{"formula": "B on Si's site with added H near the interface of SiO2 on Si(001) (model 2)", "case": "0.6 Å into the amorphous SiO2 from interface 1", "xc": "HSE06", "remark": "one site in one model; a metastable level; this method missed its lab check", "thermodynamic charge-state transition energy (+2/+1) from the top of the silicon valence band [eV]": 0.01}